Simulation summary

## Sn4Ba (I4/mmm, No. 139)
r²SCAN results
avg. Bader charge (Ba): 1.31 e
avg. Bader charge (Sn): -0.33 e

## ThAuKSe3 (Cmcm, No. 63)
r²SCAN+rVV10 results
K 3p orbital occupancy per atom: 6.0
occupied K 3p band center relative to the valence band maximum: -13.61 eV
Au 5d orbital occupancy per atom: 9.6
occupied Au 5d band center relative to the valence band maximum: -3.64 eV
Th 6d orbital occupancy per atom: 2.4
Th 5f orbital occupancy per atom: 0.7

## Fe6Rh5Ir (Immm)
r²SCAN results
Fe 3d orbital occupancy per atom: 6.4
occupied Fe 3d band center relative to the Fermi level: -4.03 eV
Rh 4d orbital occupancy per atom: 8.4
occupied Rh 4d band center relative to the Fermi level: -3.35 eV
Ir 5d orbital occupancy per atom: 8.2
occupied Ir 5d band center relative to the Fermi level: -3.49 eV

## IrRhCoNb (Pmmm, No. 47)
r²SCAN results
Ir 5d orbital occupancy per atom: 7.9
occupied Ir 5d band center relative to the Fermi level: -3.43 eV